formula; space group; case; functional; result
WZn3N4; I-42m, No. 121; -; DFT-r2SCAN; E_f -0.42 eV atom⁻¹
Sn4Mn3PdY2; P-4m2, No. 115; at the lattice parameters of Y2PdMn3Ga4; DFT-HSE06; calculated VBM–CBM gap 0.00 eV
LuSbO4; I41/amd, No. 141; -; DFT-r2SCAN; atomic volume 14.2 A^3/atom
GaLuB2O6; R-3, No. 148; under biaxial strain of -1.5% in the (0001) plane; DFT-PBEsol; calculated minimum direct band gap 5.090 eV